DFT results

Compound	Symmetry	System	Functional	Remark	Result
wurtzite ZnO	P63mc	Ag on Zn's site next to a vacancy of Zn, net spin 1 μB at charge -2 and 0 μB at charge -3	DD-r2SCAN	the pair isn't bound at some charges	mass-weighted displacement ΔQ between charge states -2 and -3 5.35 amu^½ Å; ΔR_max between charge states -2 and -3 0.55 Å
2H-MoSe2 (P63/mmc) with Os on 4.17% of the Mo sites (6.7×10²⁰ cm⁻³)	-	bulk layered crystal, periodic array of neutral dopants, at the undoped r2SCAN+rVV10 lattice, site symmetry mm2, no spin-orbit coupling	HSE06 on r2SCAN+rVV10 geometries	not checked against measurements; another form is close in energy, and other methods may prefer it; other states lie between the host-like edges	calculated doping-induced band gap change between the host-like band edges 0.026 eV; calculated HOMO–LUMO gap of the doped supercell over the sampled k-points 0.890 eV
gas-phase dissociative ionization e⁻ + MnCp(CO)2(N2) → Mn(CO)2(N2) + Cp⁺ + 2 e⁻	-	-	B2GP-PLYP-D3(BJ)//ωB97X-D3(BJ)	this method's mean absolute error is over its lab check's limit; the double hybrid and the other functionals disagree; spin-contaminated	thermodynamic threshold energy at 0 K 14.37 eV
reaction TiF4* → TiF3* + F* on Al-terminated γ-TiAl(110) precovered with 6.6 C2H5 per nm²	-	lateral cell area: 1.37 nm²	r2SCAN+rVV10//rev-vdW-DF2	the same calculation in rev-vdW-DF2 missed its lab check on clean surfaces' barriers; the surface itself rearranges; the layer rearranges into a higher form than its reference, and a lower one may exist; may include a further rebuilding of the surface; the slab's lower magnetic state isn't used	activation energy from the adsorbed reactant 0.22 eV; change in transition-state energy from the clean surface, with both energies relative to the gas 1.22 eV
baddeleyite (zirconia)	-	chlorine–nitrogen defect pair (Cl_O–N_O), charge -1, spin 1/2, on the O site with 4 Zr at a mean 2.21 Å and the O site with 3 Zr at a mean 2.09 Å, about C1 symmetry, nucleus: Zr with 7 O at 2.06 to 2.28 Å, 3.11 Å from the atom with the most spin	PBEsol on HSE06 geometries	hardly checked against measurements for such a metal; the orbital term is left out, and may be large; the isotropic part lacks core polarization	⁹¹Zr dipolar hyperfine term T (A∥ = a_iso + 2T) -6.64 MHz
RhO(CH2CHCH2) adsorbed on the Rh(100) surface	-	-	rev-vdW-DF2	-	nearest-neighbour distance from adsorbate Rh to surface Rh 2.56 Å; shortest adsorbate-to-substrate C–Rh bond distance 2.13 Å; shortest adsorbate-to-substrate O–Rh bond distance 1.98 Å; longest carbon-carbon bond length in the adsorbate 1.48 Å; intra-adsorbate Rh–C bond length 2.32 Å; intra-adsorbate Rh–H bond length 1.80 Å
the reaction CH3CH2OH* → CH3CH2O* + H* on Mo(110) precovered with 1.7 C6H6 per nm²	-	1.75 nm² cell	r2SCAN+rVV10//rev-vdW-DF2	not checked against measurements	reaction energy for separately adsorbed reactants and products -1.80 eV
hexagonal tungsten carbide	P-6m2	WC-type, (11-22)[11-2-3] shear, other stress components relaxed	RPBE	-	Cauchy shear stress at 21% shear strain 48.4 GPa; Cauchy shear stress at 24.5% shear strain 52.1 GPa; Cauchy shear stress at 28% shear strain 53.5 GPa; Cauchy shear stress at 31.5% shear strain 51.7 GPa
ordered Hf0.5Zr0.5O2	Pc	silicon–strontium defect pair (Si_Hf–Sr_Hf), polar orthorhombic phase, Hf and Zr in alternate (001) planes, charge -1, spin 1/2, about C1 symmetry, nucleus: Sr with 8 O at 2.35 to 2.93 Å, part of the defect, 4.54 Å from the atom with the most spin	PBEsol on HSE06 geometries	this charge is never the stable one; the isotropic part lacks core polarization	strontium-87 Fermi-contact hyperfine coupling -5.19 MHz; axial hyperfine constant b(⁸⁷Sr) (with A∥ = a + 2b) -1.44 MHz
clean (111) surface of iridium	-	band of the antisymmetric Ru-C stretch of CH bonded to two C and Ru (mixed with the skeletal bend at CH bonded to two C and Ru; 2 modes per cell) at the reacting site after the step RuCp2 → Ru(C5H5)* + C5H5*, A_cell = 1.0 nm²	PBEsol	such values missed their lab check in r2SCAN+rVV10; the product may have lower forms	intensity-weighted harmonic frequency ΣI_iω_i/ΣI_i 336 cm-1
amorphous In-Ga-O with In:Ga = 1:2	-	48 Ga atoms, defect-free, melt-quenched sample 6	LAK on r2SCAN geometries	such values missed their lab check; a learned potential made the glass	average magnitude of the ⁷¹Ga quadrupole coupling constant C_Q over all Ga atoms 18.9 MHz; ⁷¹Ga QCC C_Q (mean magnitude over the 33 atoms with oxygen coordination number 4) 19.3 MHz; ⁷¹Ga QCC C_Q (mean magnitude over the 14 atoms with oxygen coordination number 5) 17.2 MHz
amorphous sp²-BN	-	reaction B-N + HCl → B-Cl + H-N of one molecule with one B-N bond, one representative bond, d(B–N) = 1.44 Å, forming ∠B–N–B = 110° and 119°, attacked B bound to 3 N, leaving N to 3 B	r2SCAN+rVV10	the glass is a bond-switching model; the highest of 2 saddles; a higher saddle may lie on the way	zero-point energy correction to the transition-state energy relative to the free gas and the empty glass 0.01 eV
a free-standing (100) film of 6 cation layers cut from polar orthorhombic (Pca21) HfO2	-	polar axis c, with 1 × (O added as a peroxide) on each face per 25 Å² cell	r2SCAN+rVV10	not checked against measurements; the bare film is only metastable	reaction energy per O added to the bare film as a peroxide from O2 (negative if favourable) -0.046 eV; change in ionization potential relative to the bare film (from the bulk VBM, averaged over both surfaces) -0.22 eV
cubic rhodium aluminide	Pm-3m	under uniaxial tension along [110], all other stress components relaxed	PBEsol	-	tensile stress (true) at 1% extension 2.91 GPa; tensile stress (true) at 2.5% extension 7.04 GPa; tensile stress (true) at 5% extension 13.2 GPa; tensile stress (true) at 7.5% extension 18.5 GPa
α-alumina	-	hafnium–vacancy defect pair (Hf_Al–V_Al), charge +2, spin 2, about C1 symmetry, nucleus: Hf with 6 O at 1.93 to 2.22 Å, part of the defect, 4.4 Å from the atom with the most spin	r2SCAN on HSE06 geometries	the ground state is unsure	integrated spin magnetization in the atom's Voronoi volume -0.003 electrons
tetragonal TaTiN2	I4_1/amd	germanium substitutional on titanium (Ge_Ti), ordered alloy	r2SCAN	not checked against measurements	Ge impurity formation energy, referenced to bulk Ge and bulk Ti 5.60 eV
bulk LiF	Fm-3m	etch reaction LiF(s) + CH3SH(g) → Li(SCH3)(g) + HF(g)	HSE06-D3(BJ)//r2SCAN+rVV10	only r2SCAN+rVV10 has a lab check's verdict	overall reaction energy, normalised to the number of atoms removed 3.85 eV
orthorhombic antipolar Hf0.5Zr0.5O2 (space group No. 61, Pbca) containing strontium on 6.25% of its cation sites and charge-balancing oxygen vacancies on 3.12% of its O sites	-	polar-phase (001) in-plane lattice, ε∥ = 0%, this phase in its lowest-energy epitaxial orientation, single quasirandom Hf15Zr15Sr2O62 supercell	r2SCAN	not checked against measurements	smallest of the three pseudocubic lattice parameters 5.058 Å; median of the three pseudocubic lattice parameters 5.120 Å; longest pseudocubic lattice parameter 5.290 Å
amorphous multicomponent oxide with In, Ga and Zn cations in a mole ratio of 1:2:1	-	O atom (neighbours Ga at 1.83 Å (which has 4 O), Ga at 1.86 Å (4 O), In at 2.14 Å (6 O)), defect-free, melt-quenched sample 6	LAK ΔSCF on r2SCAN geometries	not checked against measurements; a learned potential made the glass	O 1s binding energy relative to the average for oxygen in the defect-free film -0.09 eV
self-trapped holes (a peroxide at charge +2) in amorphous Ga-Zn oxide (Ga:Zn = 1:1)	-	on atoms within a few Å of an O site at the top of the valence band, originally bonded to Ga at 1.85 Å, Zn at 1.92 Å, Zn at 2.04 Å	DD-PBE0	a learned potential made the glass; not checked against measurements, and a related check on crystals missed; one site in one model	E_CBM - E(0/2+) 2.59 eV; E(0/2+) - E_VBM 1.82 eV
cubic cobalt disilicide	Fm-3m	fluorite structure, (110)[1-10] shear, other stress components relaxed	r2SCAN	-	minimum acoustic wave modulus ρv_min² (14% shear strain) 26.5 GPa; minimum acoustic wave modulus ρv_min² (17.5% shear strain) 10.9 GPa
bare AlN(10-10)	-	ordered monolayer of the phosphonic acid C11H25O3P (R-PO(OH)2 → RPO3H* + H*, R = undecyl, H* on a surface anion)	BEEF-vdW on rev-vdW-DF2 geometries	this kind of calculation missed its lab check; at one density or more, protons moved, so the layer isn't quite the equation's product; at one density or more, the molecules pull a cation off the surface, and may etch it	molecular areal density of lowest energy per molecule (candidates 2.59, 3.24 and 4.32) 3.24 molecules/nm²
reaction H2* → 2 H* on Al-terminated RuAl(100) precovered with 7.4 CH3 per nm²	-	lateral cell area: 1.07 nm²	harmonic transition-state theory on rev-vdW-DF2	this method missed its lab check on clean surfaces' barriers	log10 of the reverse rate constant in s⁻¹ at 300 °C, per site at unit coverages -1.5; base-10 logarithm of the reaction probability per incident gas molecule at 300 °C, if not blocked by the layer -10.2
the reaction Ni(acac)2* → Ni(CH3C(O)CC(CH3)O)(acac)* + H* on Al/Ni-terminated NiAl(110) precovered with 1.8 CH3CH(CH2)CH3 per nm²	-	1.64 nm² cell, acac: acetylacetonate	harmonic transition-state theory on r2SCAN+rVV10//rev-vdW-DF2	the same calculation in rev-vdW-DF2 missed its lab check on clean surfaces' barriers; any barrier to entering the layer is left out; may be too fast, as any rise to the separated fragments isn't counted	base-10 logarithm of the reaction probability per incident gas molecule at 300 °C, if not blocked by the layer -4.6
alpha-quartz germanium dioxide	-	aluminum substitutional on germanium (Al_Ge), charge 0, spin 1/2, about C1 symmetry, nucleus: Ge with 4 O at 1.72 to 1.82 Å, 1.82 Å from the atom with the most spin	PBEsol on HSE06 geometries	HSE06, which gave the structure, may spread the hole too far; the isotropic part lacks core polarization	⁷³Ge isotropic HF parameter a 11.5 MHz; anisotropic ⁷³Ge hyperfine coupling constant b (A∥ = a + 2b) 0.24 MHz
hydrogenated amorphous SiC with 42 atomic percent hydrogen (simulated as Si40C44H60)	-	reaction Si-C + CH3OH → Si-OCH3 + H-C of one molecule with one Si-C bond, at one 1.89 Å bond picked for a low product, with the attacked Si bonded to 4 C, and the leaving C to 1 H and 3 Si at angles of 84°, 113° and 116° to the bond, at the transition state	r2SCAN+rVV10	the glass is a bond-switching model	imaginary frequency (rest of the glass fixed) 316 cm-1; distance between the attacked Si and the leaving C 2.46 Å; separation between the Si under attack and the incoming molecule's O 1.94 Å; separation of the migrating hydrogen from the molecule-derived oxygen 1.01 Å; leaving C–transferred H separation 1.92 Å
cubic yttrium oxide	Ia-3	hydrogen–hydrogen defect pair (H_i–H_i), charge 0, C1 symmetry, local vibrational mode: the highest of 6, mainly a stretch of O-H	r2SCAN	the structure may be metastable in r2SCAN	kinetic energy distribution (KED) fraction of the mode for the defect H nearest O 0.94; mode kinetic energy fraction on O at 0.98 Å from the defect's H 0.06; angular deviation of the atomic motion from ⟨111⟩ for the defect H with the shortest H–O distance 10 °
clean InN(0001) surface with indium adatoms in a (2×2) arrangement	-	reaction B(C2H5)3(g) → B(C2H5)2* + C2H5* (dissociative adsorption; B(C2H5)2 goes to the In adatom and C2H5 to the In rest atom) at an adatom and the nearest rest atom (bare In and bare In), lateral cell area of 1.30 nm²	r2SCAN+rVV10	its electronic state is in doubt; the path was followed in a higher electronic state; the surface has already gained unpaired spins	ZPE shift of the forward reaction barrier, from the adsorbed state -0.08 eV; ZPE(adsorbed state before reaction) − ZPE(separated reactants) -0.02 eV
Q³ α-cristobalite SiO2(101) surface (4.9 SiOH nm⁻²)	-	band of the bend of CH bonded to two C and Hf (mixed with the bend of OH bonded to Si; skeletal bend at CH bonded to two C and Hf; the 5th highest in wavenumber of 5 such; 9 modes per cell) at the reacting site after the step O-Hf(C5H5)2Cl* + H2O → O-Hf(C5H5)2(OH)* + HCl (earlier: HfCp2Cl2 binds at O-H and loses Cl as HCl), A_cell = 1.6 nm²	PBEsol	such values missed their lab check in r2SCAN+rVV10; another conformer than in r2SCAN+rVV10; the product may have lower forms	intensity-weighted harmonic frequency ΣI_iω_i/ΣI_i 812 cm-1
a Si dangling bond (backed by two Si and one O) near the interface of HfO2 on Si(001)	-	0.6 Å into the Si from interface 2, the lower (001) face of Si against HfO2, total charge 0, reaction: Si• + H2O → Si-OH + H	RPBE	one path at one site in one model; the released atom ends up bonded, not free; more than one step, with one saddle converged; not checked against measurements	ETS relative to neutral DB + H2O(g) 1.01 eV
amorphous multicomponent oxide with In, Ga and Zn cations in a mole ratio of 1:3:6	-	Zn atom (bonded to 4 O; 3.90 Å from the defect) at interstitial H (charge +1; as a hydroxyl; nearest metals Ga at 2.4 Å, Zn at 2.6 Å, Zn at 2.6 Å, Ga at 2.8 Å and Zn at 3.1 Å)	LAK on r2SCAN geometries	such values missed their lab check; a learned potential made the glass	electric quadrupole interaction constant C_Q(⁶⁷Zn) 24.7 MHz
InGaZnO4 in a low-density amorphous state at 5.53 g/cm³	-	O atom (bonded to 1 In, 1 Ga and 1 Zn; 2.83 Å from the defect) (the higher in coupling of 2 such) at an O vacancy holding two H (charge 0; as two H on metals; the missing O was bonded to 3 In and 1 Ga; nearest metals Ga at 1.9 Å, In at 2.3 Å, In at 2.4 Å, In at 2.8 Å and Zn at 3.3 Å)	HSE06 on r2SCAN geometries	such values missed their lab check; a learned potential made the glass; includes a lasting rearrangement of the glass; the sign means little, as η is near 1	¹⁷O NMR quadrupolar coupling parameter C_Q 4.22 MHz